Computed values

CuCl* on Cu(111); rev-vdW-DF2; shortest bond from adsorbate Cu to surface Cu 2.38 Å; shortest bond from adsorbate Cl to surface Cu 2.40 Å; Cu-Cl bond length within the adsorbate 2.21 Å